Computed values

V_S near the a-HfO2/1L-WS2 interface, 1.5 Å inside the 1L-WS2 from interface 2, site with 3 bonds to W by HSE06+D3(BJ) (remark: one site in one model; this method missed its lab check) → isotropic 183W hyperfine splitting constant of the atom bearing the most spin density, in the -1 charge state -7.4 MHz
Se vacancy with added F near the interface of amorphous HfO2 on monolayer WSe2, d = 1.6 Å from interface 1 into ML WSe2 by HSE06+D3(BJ) (remark: one site in one model; this method missed its lab check) → isotropic 183W hyperfine splitting constant of the atom bearing the most spin density, in the 0 charge state 12.6 MHz
substitutional W at the In site with added H near the interface between amorphous Al2O3 and bixbyite In2O3(001), depth into In2O3 (bixbyite) from interface 1: 3.7 Å by HSE06 (remark: one site in one model; the passivant doesn't stay bonded at the defect; this method missed its lab check) → isotropic 183W hyperfine splitting constant of the atom bearing the most spin density, in the +3 charge state -133.0 MHz